Computed values

alpha-quartz SiO2(0001) bearing 9.7 geminal silanol groups per square nanometer, surface O atom (bonded to H and Si, and to In of the adsorbate; donating an H bond to O; 0.2 Å below the adsorbate-free surface's top heavy atom) beside intact adsorbed InMe3, coverage 0.70 × 10¹⁴ cm⁻² / r²SCAN ΔSCF on r²SCAN+rVV10 geometries (remark: its lab check passed, but had no case like this) / O 1s BE (vs. E_vac of the adsorbate-free surface, one-point calibration to experiment): 538.25 eV / O 1s CLS relative to the substrate component: 0.24 eV / O 1s BE shift from the substrate line (initial-state part only): 0.20 eV / final-state term of ΔE_B(O 1s) relative to the substrate peak: 0.04 eV
perovskite SrZrO3, (001) film at -3% biaxial strain, space group P21/m / r²SCAN+rVV10 (remark: not checked against measurements) / average length of the bonds to strontium: 2.626 Å / minimum bond length around Sr: 2.441 Å / effective coordination number (ECN) of strontium: 7.6 / maximum Sr displacement from the ideal position: 0.15 Å / average length of the bonds to zirconium: 2.075 Å / minimum bond length around Zr: 2.050 Å
water-solvated [WO2(C2H4NO2)(C2H5NO2)(OH)] complex, distorted octahedral, singlet, ligand bound by 1 amine N and 2 carboxyl O, protonated at amine N; ligand, in any protonation state: glycinate / ωB97M-V/SMD//B3LYP-D4 with no outer waters / highest occupied molecular orbital (HOMO) energy: -10.295 eV / lowest unoccupied MO energy (orbital may be spatially diffuse): 0.557 eV / continuum solvation energy: -358.4 kJ mol⁻¹ / electric dipole moment (μ): 29.92 D
amorphous Si3N4, surface groups: 4.3 NH2/nm² + 4.3 NH/nm², tris(dimethylamino)silane adsorbed, 1.16 nm² periodic slab model / ωB97M-V//r²SCAN+rVV10 (remark: not checked against measurements; one patch of a glass that a learned potential made; the reference surface relaxed to a lower form; the slab has a lower form) / molecular E_ads, negative for exothermic adsorption: -0.93 eV